PBEsol ΔSCF on HSE06+D3(BJ) geometries gives a Mo atom (bonded to 5 S at 2.35 to 2.40 Å; 2.4 Å from the defect's centre; 3.0 Å into the monolayer MoS2 from the other interface) at an S vacancy (charge -1; spin moment 1 μB; 1.5 Å into the monolayer MoS2 from the interface) in a stack of amorphous HfO2 on monolayer MoS2 (remark: atoms' shifts narrowly missed their lab check; one small model of the interface) an initial-state part of the Mo 3d shift (relative to the mean line inside the monolayer MoS2 without the defect) of -0.74 eV and a final-state (screening) part of the Mo 3d shift (relative to the mean line inside the monolayer MoS2 without the defect) of -0.08 eV.